Q: What does r2SCAN+D4 give for AlS (R3m) (temperature: 500)?
A: The r2SCAN BTE lattice thermal conductivity along c at 500 K is 1.35 W/m-K.